First-principles data

[r2SCAN meta-GGA] ZrSi2 (Cmcm), Fe migration by the vacancy mechanism, on Zr's site, paired with a vacancy of Zr, axes c < a < b, rich limits set by the pure elements or spontaneous vacancies, ignoring other compounds (remark: this method missed its lab check; may not be converged with the cell's size; diffusion in real samples may be far faster): activation energy of diffusion with equilibrium vacancies, Zr-rich = 6.20 eV, activation energy of diffusion with equilibrium vacancies, Si-rich = 4.62 eV
[r2SCAN meta-GGA] GaAs (F-43m), ordered alloy with Sn on 1 of 8 Ga sites, neutral Ga7SnAs8 cell of symmetry F-43m (remark: good to about 1 Å³): volume change per Sn atom relative to the pure host = 18.4 Å3
[HSE06 hybrid DFT] monoclinic ZrO2 (P21/c), Cl on O's site next to Mg on Zr's site, charge -2, spin 1/2, on the O site with 3 Zr at a mean 2.09 Å, about C1 symmetry, nucleus: Zr with 7 O at 2.07 to 2.27 Å, 3.18 Å from the atom with the most spin (remark: hardly checked against measurements for such a metal; much of the isotropic part may be the PAW potential's error; the isotropic part is numerically unsure by about 3 MHz; the orbital term is left out, and may be large; the isotropic part lacks core polarization): a_iso(⁹¹Zr) = 29.4 MHz
[HSE06 hybrid DFT] wurtzite aluminum nitride (P6_3mc, hexagonal), Y substitutional on Al adjacent to a N vacancy defect, global-minimum configuration found for each charge state (remark: the spin is unsure; not checked against measurements): trace of the relaxation volume tensor for q = -1, EF at the VBM = 11.4 Å3, charge-state -1 relaxation volume, Fermi level pinned to the conduction band edge = 4.4 Å3, rate of change of the formation energy with equibiaxial tensile strain in (001), charge -1, Fermi level at the top of the valence band = -358 meV/%, lowest slope of formation energy vs. tensile strain among defect orientations, uniaxial stress along [100], charge -1, Fermi level at the valence band maximum = -153 meV/%, maximum strain derivative of the defect formation energy over orientations, uniaxial tension along [100], charge state -1, Fermi level at the VBM = -114 meV/%
[rev-vdW-DF2] AlCl4 on Al/Cu-terminated η2-CuAl(001) (axis setting b < c < a) (remark: some starts fell apart, so it may be short-lived): shortest Al-Cu distance (adsorbate Al, surface Cu) = 2.31 Å, nearest-neighbor distance from adsorbate Al to surface Al = 3.06 Å, shortest Cl-Al distance (adsorbate Cl, surface Al) = 2.38 Å, maximum Al–Cl bond distance in the adsorbate = 2.41 Å
[optB88-vdW//rev-vdW-DF2] Rh(CH3)(PF3)2* + H* → Rh(PF3)2* + CH4* on Rh(100) (remark: the same calculation in rev-vdW-DF2 missed its lab check; a bond is so stretched that an adsorbate may be little more than its pieces; the barrier may be far too high, as the path may not begin at the reactant's lowest pose): reaction barrier referenced to the separately adsorbed reactants = 0.68 eV
[r2SCAN+rVV10] InGaZnO4 (amorphous, 6.9 surface OH per nm²), Cl atom (in Cl2Zr; bonded to Zr, and to Ga of the surface) of the adsorbed product of the step O-H* + O-ZrCl3* → (O)2ZrCl2* + HCl (earlier: ZrCl4 binds at O-H and loses Cl as HCl), adsorbed at a surface density of 0.86 × 10¹⁴ per cm² (remark: one small patch, and a learned potential made the glass; the surface is metastable, as it has a lower form; the product may have lower forms): Cl–Zr bond length = 2.58 Å, Cl–Ga(surf) bond length = 2.60 Å, height above the topmost non-hydrogen atom of the adsorbate-free surface = 0.2 Å
[r2SCAN+rVV10//rev-vdW-DF2] reaction Ti(CH3CH(CH3)O)4* + H* → Ti(CH3CH(CH3)O)3* + CH3CH(CH3)OH* on Si/Ti-terminated Ti5Si3(0001) (remark: the same calculation in rev-vdW-DF2 missed its lab check; run without spin, with rev-vdW-DF2's change with spin added; the program warned about an electronic state; the saddle is only one stage's, and another may be higher; a much lower path may exist; DFT didn't follow the whole path): reaction barrier referenced to the separately adsorbed reactants = 2.95 eV
[r2SCAN+rVV10] β-phase Si3N4 (0001) surface with areal densities of 6.0 NH2/nm² and 6.0 NH/nm², band of the antisymmetric deformation of CH3 bonded to N (mixed with the antisymmetric deformation of CH3 bonded to C; 4 modes per cell) at the reacting site after the step N-H* + Mo(NtBu)2(NMe2)2 → N-Mo(NtBu)2(NMe2)* + HNMe2, computational cell 1.5 nm² in area (remark: such values missed their lab check in r2SCAN+rVV10; the product may have lower forms): intensity-weighted harmonic frequency ΣI_iω_i/ΣI_i = 1469 cm-1, harmonic band position after H → D exchange = 1056 cm-1
[ωB97X-D3(BJ)] gaseous Ti(NEt2)4⁻, doublet, anion of: tetrakis(diethylamido)titanium: minimum center–ligand bond length r(Ti–N) = 1.998 Å, longest Ti–N distance from the central atom to a ligand = 2.012 Å, narrowest N–Ti–N angle = 104 °, maximum N–Ti–N valence angle = 116 °
[r2SCAN meta-GGA] Aurivillius-phase strontium bismuth tantalate (Cmc2_1, orthorhombic), Si substitutional on Bi: distance between Si and its nearest neighbor O in the +1 charge state = 1.64 Å, displacement of Si from the lattice site in charge state +1 = 1.80 Å
[HSE06 hybrid DFT] θ-alumina, Hf substitutional on Al adjacent to a Hf substitutional on Al, global-minimum configuration found for each charge state (remark: the supercell may bias an open shell's anisotropy; not checked against measurements): lowest principal elastic dipole moment at charge +1 and EF = Ev (positive sign: defect expands the lattice) = 25.8 eV, intermediate principal value of the elastic dipole tensor (positive = expansive) for charge state +1, Fermi level at the VBM = 27.8 eV, largest principal elastic dipole component, q = +1, Fermi level referenced to and set at the VBM (positive sign for lattice dilation) = 33.0 eV
[optB88-vdW on rev-vdW-DF2 geometries] adsorbate-free Pt(111) surface, ordered monolayer of the amine C8H19N (R-NH2 → RNH2*, R = octyl), 1-molecule cell, 3.75 molecules/nm² (remark: not checked against measurements): SAM formation energy per molecule vs the unfunctionalized surface and gas-phase precursor (negative if exothermic) = -1.96 eV
[r2SCAN meta-GGA] interstitial O2 molecule in a-GaZnO with Ga:Zn = 1:2, located by a void, where at net charge 0 it sits as triplet molecular O2, one O free of metal bonds and the other forming a 2.49 Å Zn–O bond, electron chemical potential at the CBM, gaseous O2 as reference state (remark: a learned potential made the glass; not checked against measurements, and a related check on crystals missed; without dispersion; one site in one model): ΔEf (charge 0) = 0.12 eV, ΔEf (charge -1) = -0.36 eV, ΔEf (charge -2) = -0.75 eV
[PW6B95-D3(BJ)//ωB97X-D3(BJ)] the gas-phase protolysis RuOF4 + (CH3)3CNH2 → RuO((CH3)3CNH)F3 + HF (remark: the same calculation in ωB97M-V missed its lab check on transition metals' reaction enthalpies): enthalpy of reaction at 298 K = -109.7 kJ mol⁻¹
[r2SCAN meta-GGA] amorphous 1:3:6 indium-gallium-zinc oxide, O atom (bonded to 1 Ga and 2 Zn; 3.36 Å from the defect) at an O vacancy holding one H (charge -1; as H on metal; the missing O was bonded to 1 Ga and 3 Zn; nearest metals Zn at 1.9 Å, Zn at 2.0 Å, Ga at 2.1 Å, Zn at 2.7 Å and Ga at 2.8 Å) (remark: such values missed their lab check; a learned potential made the glass; metals trap two of the electrons, and in HSE06 such forms are almost never as stable as charge +1): C_Q(¹⁷O) = 4.84 MHz, quadrupolar asymmetry = 0.10
[HSE06 hybrid DFT] zinc-blende boron nitride, La substitutional on B adjacent to a B vacancy defect, at the lowest point of the migration energy curve (remark: not checked against measurements): lowest principal elastic dipole moment at charge -3 and EF = Ev (positive sign: defect expands the lattice) = 32.3 eV, intermediate principal value of the elastic dipole tensor (positive = expansive) for charge state -3, Fermi level at the VBM = 71.7 eV, largest principal elastic dipole component, q = -3, Fermi level referenced to and set at the VBM (positive sign for lattice dilation) = 84.8 eV
[r2SCAN on HSE06 geometries] low quartz (silica), Ge substitutional on Si adjacent to a Mg substitutional on Si, charge -1, spin 1/2, about C1 symmetry, nucleus: O with 1 Si at 1.61 Å and 1 Ge at 1.74 Å, 2.86 Å from the atom with the most spin (remark: HSE06, which gave the structure, may spread the hole too far; in a test radical the isotropic part was over 25% off the all-electron value): ¹⁷O isotropic hyperfine coupling constant = -1.30 MHz, electron–nuclear dipolar coupling constant T for ¹⁷O (A∥ = A_iso + 2T) = -5.00 MHz
[HSE06 ΔSCF on r2SCAN geometries] gallium zinc oxide (amorphous, 5 Ga per 1 Zn), Ga atom (with a share of the trapped electrons; neighbours O at 1.85, 1.90 and 1.95 Å; nearest metal Ga at 2.39 Å; 1.49 Å from the defect) at an O vacancy (charge 0; the missing O was bonded to 3 Ga; nearest metals Ga at 1.5 Å, Ga at 1.6 Å, Ga at 2.8 Å, Ga at 3.1 Å and Ga at 3.7 Å) (remark: not checked against measurements; a learned potential made the glass): Ga 2p core-level binding energy shift relative to the Ga average in the defect-free film = -0.24 eV
[ωB97M-V/C-PCM//B3LYP-D4] H3PO4 attack on a Si(OH)2F-OSiH3 cluster representing SiO2 with Si–O bond rupture in aqueous medium, 3 additional explicit water molecules, 1 M etchant, associative mechanism (remark: this method missed its lab check): ΔG(INT) vs. separated reactants (adduct, 25 °C) = 22.9 kJ mol⁻¹
[HSE06 hybrid DFT] ordered In0.25Al0.75P (P-43m, cubic), Mn substitutional on Al, ordered phase of the alloy (remark: this method missed its lab check): max. stable charge state q = 1 e, lowest stable defect charge state = -1 e
[RPBE//r2SCAN+rVV10] bare (-111) surface of monoclinic HfO2, etch step *HfCl + HCl(g) → *HfCl-Cl + H (on 1 O), where Cl is shared with Hf (HCl splitting its H-Cl bond; once the site has reacted with 1 HCl), periodic surface cell, 1.31 nm² in area (remark: not checked against measurements): pre-reaction adsorption energy, negative for a bound state = -0.20 eV
[PBEsol ΔSCF on r2SCAN+rVV10 geometries] bare θ-TaN(0001), ending in Ta, surface Ta atom (bonded to 3 N, and to 2 C and 2 O of the adsorbate; 0.1 Å above the adsorbate-free surface's top heavy atom) beside reacted Mo(CO)6 (split into C5MoO5 (on Ta) and CO (on Ta)), adsorbed at a surface density of 1.12 × 10¹⁴ per cm² (remark: its lab check passed, but had no case like this; the surface is metastable, as it has a lower form; other products may be lower): Ta 4f7/2 CLS relative to the substrate component = -0.15 eV
[r2SCAN meta-GGA] H_i in a-In-Ga-Zn-O (In:Ga:Zn = 1:1:2), Δμ = 0 relative to ½H2, EF = CBM, sample 4 with 162 atoms (remark: a learned potential made the glass; the activation energy is too high, to judge by measurements): formation energy of the most stable site plus percolation barrier for migration, charge +1 = -0.06 eV
[r2SCAN meta-GGA] amorphous In-Ga-Zn oxide (In:Ga:Zn = 2:1:2), In atom (bonded to 5 O; to 6 O without the defect; 2.48 Å from the defect) at an O vacancy (charge +2; the missing O was bonded to 3 In; nearest metals In at 2.3 Å, In at 2.4 Å, In at 2.5 Å, Zn at 3.2 Å and In at 3.4 Å) (remark: such values missed their lab check, which had only other elements; a learned potential made the glass; includes a lasting rearrangement of the glass; the sign means little, as η is near 1): ¹¹⁵In quadrupolar coupling constant C_Q = 186 MHz, quadrupolar asymmetry = 0.98
[r2SCAN meta-GGA] W substituting for Ni at the Σ5 (310)[001] symmetric tilt grain boundary in CsCl-type NiAl, substituting for Ni 1.2 Å from the boundary plane, one solute atom per 0.78 nm² (remark: not checked against measurements): E_seg vs. substitutional solute in bulk NiAl (E_seg < 0: segregation favored) = -0.45 eV
[r2SCAN-D4//ωB97X-D3(BJ)] the product complex of the gas-phase abstraction TiCpCl3 + GeH3 → TiCpCl2 + GeH3Cl, doublet (remark: not checked against measurements): ΔH_298 with respect to the isolated reactants = -59.7 kJ mol⁻¹
[transition-state theory on RPBE with r2SCAN+rVV10's prefactor] lone Au adatom on stepped Mg(0001) at the B step (triangular microfacet) (remark: the same calculation in r2SCAN+rVV10 missed its lab check on barriers; the adatom is metastable, as it's lower once it enters or rearranges the surface; only a scale, as the barrier is under 3 kT): per-path rate constant for adatom hopping on the terrace at 25 °C = 1.5e+11 s⁻¹, per-path rate constant for adatom hopping on the terrace at 100 °C = 2.4e+11 s⁻¹, per-path rate constant for adatom hopping on the terrace at 250 °C = 4e+11 s⁻¹, per-path rate constant for adatom hopping on the terrace at 400 °C = 5.3e+11 s⁻¹
[LAK on r2SCAN geometries] InAs (F-43m) with Hg on 6.25% of the In sites (1.1×10²¹ cm⁻³), periodic array of neutral dopants, at the undoped r2SCAN+rVV10 lattice, no spin-orbit coupling (remark: not checked against measurements): valence band maximum minus Fermi energy for the pristine crystal with an equal number of holes in the rigid-band picture = 0.273 eV, electronic density of states at EF from the undoped band structure, held rigid with the same number of valence band holes = 6.5e+21 per eV per cm³
[r2SCAN meta-GGA] amorphous In-Ga-Zn oxide (In:Ga:Zn = 5:1:6), In atom (neighbours O at 2.08, 2.11, 2.24, 2.26, 2.27 and 2.29 Å; nearest metal In at 3.07 Å; 2.6 Å from the defect) at interstitial H (charge +1; as a hydroxyl; nearest metals In at 2.4 Å, Zn at 2.5 Å, In at 2.6 Å, In at 2.7 Å and In at 3.0 Å) (remark: not checked against measurements; a learned potential made the glass; without the cell's charged background, about 0.2 eV higher per unit of positive charge; with the core hole its sign may differ): ΔEB(In 1s, initial state) with respect to the pristine-film In average = 0.30 eV, initial-state ΔBE(In 1s) vs. the same atom without the defect = 0.34 eV
[r2SCAN meta-GGA] hafnium silicate (HfSiO4) (I4_1/amd, tetragonal), N substitutional on O adjacent to a P substitutional on Si, charge state -2 (remark: such values missed their lab check, which had only other elements; the frozen core may make Hf's shifts 10 to 20% too large): Hf 4f XPS binding energy shift from the pristine host (initial-state approximation, one atom 2.7 Å away from the defect center) = -1.43 eV, Hf 4f XPS binding energy shift from the pristine host (initial-state approximation, one atom 2.9 Å away from the defect center) = -1.03 eV, Hf 4f XPS binding energy shift from the pristine host (initial-state approximation, one atom 3.4 Å away from the defect center) = -0.58 eV, Hf 4f XPS binding energy shift from the pristine host (initial-state approximation, one atom 4.1 Å away from the defect center) = -1.38 eV
[HSE06 hybrid DFT] V_N defect in the interface region of HfO2 on GaN(0001), 1.5 Å into GaN from interface 1, Ga-polarity (0001) face of GaN touching HfO2, 4 bonds to Ga (remark: one site in one model; one charge is only metastable; not converged with the cell's size; this method missed its lab check): thermodynamic transition level ε(-1/-3) relative to the valence band maximum of amorphous HfO2 = 4.85 eV, (-1/-3) charge transition level below the CBM of amorphous HfO2 = 0.70 eV, Et − Ev (-2/-3), GaN = 3.75 eV, E_CBM(GaN) − ε(-2/-3) = -0.54 eV, thermodynamic transition level ε(-2/-3) relative to the valence band maximum of amorphous HfO2 = 4.82 eV, (-2/-3) charge transition level below the CBM of amorphous HfO2 = 0.74 eV